Simulation summary

Formula  Space group  System  Theory  Remark  Result
SrTiO3 (perovskite, 8 f.u.) with Ca-for-Ti substitution (×1) and O vacancy (×1)  -  lowest arrangement found, stress-free, space group P1  DD-PBE0 on r2SCAN+rVV10 geometries  not checked against measurements  calculated band gap 3.7 eV
As substituting for Si at the coincidence interface of Si-terminated CoSi2(111) with two sheets of graphene  -  substituting on the most compressed Si site, one solute atom per 1.10 nm², matched at 3:7 surface cells, rotated by 10.9°, graphene strained by 0.1% and 0.1%  r2SCAN+rVV10  not checked against measurements; an idealized interface, with no sites tried inside the graphene  segregation energy from a substitutional site in bulk CoSi2 (negative if bound) -0.03 eV
bixbyite In2O3  Ia-3, cubic  complex formed by an O monovacancy and C on the O site, charge +1, spin 1/2, about C1 symmetry, nucleus: C with 4 In at 2.11 to 2.45 Å, part of the defect and with the most spin  r2SCAN on HSE06 geometries  this charge is never the stable one  net spin on the atom (in its Voronoi cell) 0.729 electrons
zincblende Si0.5Ge0.5  -  silicon–germanium divacancy, an ordered alloy, in its lowest form at each charge  HSE06 hybrid DFT  the spin is unsure; not checked against measurements  relaxation volume (charge -2, Fermi level at the valence band top) -27.0 Å³; relaxation volume (charge -2, Fermi level at the conduction band bottom) -21.4 Å³; slope of the formation energy with tensile biaxial strain in the (001) plane (charge -2, Fermi level at the valence band top) 186 meV/%; slope of the formation energy with tensile strain under uniaxial stress along [110] (charge -2, Fermi level at the valence band top, minimum over orientations) 65 meV/%; slope of the formation energy with tensile strain under uniaxial stress along [110] (charge -2, Fermi level at the valence band top, maximum over orientations) 113 meV/%
gas-phase reaction Zn(NMe2) → Zn + NMe2  -  -  a collision-limit estimate on ωB97M-V//PBE0-D3(BJ)  not checked against measurements  log10 of an upper bound on the high-pressure rate constant in s⁻¹ (200 °C) 11.7; log10 of an upper bound on the high-pressure rate constant in s⁻¹ (300 °C) 12.4; log10 of an upper bound on the high-pressure rate constant in s⁻¹ (400 °C) 12.8
low-density a-InGaZnO4 (ρ = 5.53 g/cm³)  -  Ga atom (bonded to 4 O and 1 H; to 5 O without the defect; 1.71 Å from the defect) at an O vacancy holding one H (charge -1; as H on metal; the missing O was bonded to 1 In, 1 Ga and 2 Zn; nearest metals Zn at 1.9 Å, Ga at 1.9 Å, In at 2.3 Å, Zn at 2.4 Å and Ga at 3.5 Å)  r2SCAN meta-GGA  such values missed their lab check; a learned potential made the glass; it may ionize in a larger cell; metals trap two of the electrons, and in HSE06 such forms are almost never as stable as charge +1  quadrupole coupling C_Q of ⁷¹Ga -11.6 MHz; field-gradient asymmetry η 0.73
wurtzite Al0.75Sc0.25N doped with 33.3% Ga on the cation sites  -  stress-free, one quasi-random Al20Ga16Sc12N48 cell  HSE06 hybrid DFT  -  longitudinal sound speed along c at open circuit 8.34 km/s
elementary step *Al(N(CH3)2)F2 → *Al(N(CH3)2)F + *F on RhAl(110) (Al/Rh-terminated)  -  -  harmonic transition-state theory on optB88-vdW//rev-vdW-DF2  the same calculation in rev-vdW-DF2 missed its lab check on barriers  log10 of the forward rate constant in s⁻¹ (200 °C) 4.9; log10 of the forward rate constant in s⁻¹ (300 °C) 6.4; log10 of the forward rate constant in s⁻¹ (400 °C) 7.4; log10 of the backward rate constant in s⁻¹ (300 °C, per site at unit coverages) 10.9; log10 of the reaction probability per collision from the gas (300 °C) 0.0
the gas-phase ion-pair formation e⁻ + Cu(acac)(NCMe) → Cu(acac)⁻ + MeCN⁺ + e⁻  -  NCMe: acetonitrile, acac: acetylacetonato  ωB97M-V//ωB97X-D3(BJ)  not checked against measurements  thermochemical threshold energy at 0 K 12.66 eV
gaseous BMe(OtBu)⁻  -  singlet, anion of: (tert-butoxo)(methyl)boron  ωB97X-D3(BJ)  -  B-C distance (center to ligand) 1.617 Å; B-O distance 1.408 Å; C-B-O angle 106 degrees
Li/Zr co-substituted wurtzite GaN with cation-site fractions of 2.08% Li and 4.17% Zr  -  stress-free, one quasi-random Ga45Zr2LiN48 cell  DFT-LDA  not checked against measurements  static permittivity perpendicular to c (at fixed strain) 10.14; static permittivity along c (at fixed strain) 11.49
substitutional W on the Al site at the Σ3 (112)[1-10] symmetric tilt grain boundary of CsCl-type RuAl  -  most stable site, one solute atom per 0.87 nm²  r2SCAN meta-GGA  the host has moments that may be an artifact  shortest W-Ru distance from the solute 2.53 Å; shortest W-Al distance from the solute 3.02 Å; Bader charge of the W solute 0.86 e; Voronoi volume of the W solute 13.9 Å³